crystal  symmetry  case  functional  remark  result  experiment
CaPdNiAl5  Imm2  -  HSE06  -  calculated energy band gap 0.00 eV  -
PbCdEu(11-20) surface  P63mc  5.0 Å film  HSE06  doubtful  EA 3.25 eV  -
Cu2Al2SSe3  C2  Co substituting for Cu, 25% Co  DD-RSH-CAM  -  calculated widest gap in the density of states around E_F 2.148 eV; calculated HOMO-LUMO gap 2.148 eV; M_tot per cell 2 μB; largest single-site spin moment (m_max) 1.972 μB  -
In7P3As4  Imm2  neutral antisite As on the In sublattice (site 2 of 4), 28-atom cell, from the pure elements  HSE06  doubtful: it includes the strain energy of another functional's geometry  E_form 2.18 eV  -
Be2LiNaP2  P-3m1  -  HSE06  -  calculated widest gap in the density of states around E_F 2.244 eV; calculated HOMO-LUMO gap 2.244 eV  -
VMnInF6(11-20) surface  P312  11.0 Å film  r²SCAN  -  surface energy 0.31 J m-2  -
CoTiSr4O8  Cmmm  S dopant on an O site (next to 1 Co), 1 in 16  HSE06  -  length of lattice vector a 5.420 Å; unit cell dimension b 12.79 Å; cell parameter along the c axis 5.433 Å; mean dopant–nearest-neighbour distance 2.238 Å; volume change per atom 4.184 %  -
Nb4AlC2As  P-6m2  (11-20) surface, 8.0 Å film  SevenNet-0 (machine-learned potential)  -  surface energy 2.03 J m-2  -
Cu3Au-type SnNi3  -  -  HSE03  -  electronic density of states near the Fermi level (within about 0.4 eV) 0.552 states/eV per atom  -
A15 IrTi3  Pm-3n  Rh dopant on an Ir site, 1 in 8  PET-OMat-S (machine-learned potential)  -  substitution energy 0.57 eV  -
4H-elemental silver(11-20) surface  P63/mmc  8.6 Å film  SCAN+rVV10  -  WF 4.28 eV  Ag (phase not stated): work function 4.6 eV (polycrystal, Richardson value with fitted prefactor, thermionic emission)
WRu5  -  (10-10) film, about 8 Å thick ({11-20} on the underlying hexagonal axes), with Co for the outermost Ru  PBEsol+DMFT  -  largest screened d-shell local moment in the paramagnetic phase 1.051 μB; max. d-shell μ_inst 1.695 μB; ratio of the quasiparticle effective mass to the band mass 2.132  -
Pb6CdSnS8  P2/m  neutral S vacancy (next to 1 Cd and 5 Pb), 32-atom cell, from the pure elements  r²SCAN  -  E_form 2.49 eV  -
NaCoF3  Pnma  (100) surface, 5.6 Å film  PBEsol  not the ground state  EA 4.39 eV  -
Cu3Ni(110) surface  P4/mmm  7.1 Å film  HSE06  -  calculated energy band gap 0.00 eV  bulk Cu0.75Ni0.25 (alloy, Fm-3m): band gap 0 eV (metallic, no gap)
Zn5Cd3Te8  Pmm2  Cl dopant on a Te site (site 5 of 6), 1 in 16  TM  doubtful: it includes the strain energy of another functional's geometry  substitution energy 0.34 eV  -